| Formula | Symmetry | Case | Theory | mh* (harmonic average over directions) [m_0] |
|---|---|---|---|---|
| CsLuSe2 | R-3m | - | LAK | 0.478 |
| Li2SrTaNbO7 | I4mm | 1 + 1 superlattice | PBEsol | 1.553 |